DFT results

When Al on the B site paired with a N monovacancy in hexagonal BN (at the measured lattice, charge 0, spin 1/2, about C2 symmetry, nucleus: N with 2 B at 1.41 to 1.43 Å and 1 Al at 1.79 Å, 2.9 Å from the atom with the most spin, mean of 2 alike) is calculated with HSE06, the ¹⁴N isotropic hyperfine coupling constant is 2.80 MHz, the ¹⁴N dipolar HFCC A_dip (A∥ = A_iso + 2A_dip) is 0.61 MHz, the ¹⁴N NQCC is -1.35 MHz, the quadrupolar asymmetry parameter ηQ is 0.14, the spin-up minus spin-down electron count in the atom's Voronoi cell is 0.010 electrons and the PAW-sphere s spin population of the atom is 0.001 electrons.
We ran r2SCAN on HSE06 geometries on Si on the Al site paired with a N monovacancy in wurtzite AlN (charge -3, spin 1/2, about Cs symmetry, nucleus: N with 3 Al at 1.80 to 1.82 Å, 2.66 Å from the atom with the most spin, mean of 2 alike) (remark: in a test radical the isotropic part was over 25% off the all-electron value) and found that its ¹⁴N isotropic hyperfine coupling constant is 30.1 MHz and its ¹⁴N dipolar HFCC A_dip (A∥ = A_iso + 2A_dip) is 4.69 MHz.